DFT results

Crystal  Space group  Case  experiment  Method  Remark  Result
MnFe₂Pt₉  P4/mmm, #123  -  -  DFT-PBE  -  magnetic moment 1.08 μB per atom
BaNbO₃  Pm3̄m, #221  at p = 20 GPa  BaNbO3 (perovskite, Pm-3m) at ambient pressure: a = 4.085 Å (first of two samples, powder diffraction)  DFT-r2SCAN  -  lattice constant a 3.980 Å; density 7.331 g/cm³; mean distance to the nearest neighbour 2.155 Å; mean distance from the Ba site to its 12 nearest neighbours 2.814 Å
TaSbSe₅  Pm, #6  -  -  PBE+D3(BJ)  -  volume 32.4 Å³ per atom
CaB2PtO6  R-3  +1% biaxial strain in the (10-10) plane  -  PW91  -  theoretical band gap 2.12 eV
HfSiO₄  Cmmm, #65  uniaxial [001] strain of +1.5%, laterally clamped  -  DFT-PBE  -  lowest optical phonon at the zone centre (negative if imaginary) 157.7 cm⁻¹
Pb₂TiSnO₆  I4mm, #107  biaxially strained by -0.5% in the (001) plane  -  DFT-PBEsol  -  lattice constant a 5.625 Å; lattice constant c 8.127 Å; density 8.743 g/cm³; mean distance to the nearest neighbour 2.069 Å; shortest distance from O to its first shell of neighbours 1.871 Å; longest distance from O to its first shell of neighbours 2.083 Å
CdHgSe₂  P4̄m2, #115  constrained to the CdHgS₂ lattice  -  PET-OMat-S (machine-learned potential)  without LO-TO splitting  highest zone-center phonon 215 cm⁻¹
AgBGe  P63/mmc  -  -  DFT (LDA)  -  density of states within about 0.2 eV of the Fermi level 0.152 states/eV per atom
Ti4VCN4  Immm  -1.6% biaxial strain in the (001) plane  -  DFT-r2SCAN  -  longest distance from N to its first shell of neighbours 2.143 Å; strain normal to the (001) plane 1.002 %
WMoSe₄  -  nanosheet, biaxially strained in plane by -1%  -  GFN1-xTB (tight binding)  doubtful  electron effective mass 0.66 electron masses
Mg2Zn4SSe5  P3m1  -0.8% biaxial strain in the (0001) plane  -  HSE06@PBE  -  theoretical smallest direct gap 2.456 eV
In₂GaYTe₆  P6̄m2, #187  -  -  DFT-PBEsol  -  volume 34.1 Å³ per atom